cubic HfN in Fm-3m, brittle cleavage parallel to the (111) crystallographic plane, cleavage between adjacent N and Hf planes spaced 1.31 Å apart by r2SCAN → dangling-bond density of the as-cut surface 33.9 per nm², longitudinal modulus along the plane normal 468 GPa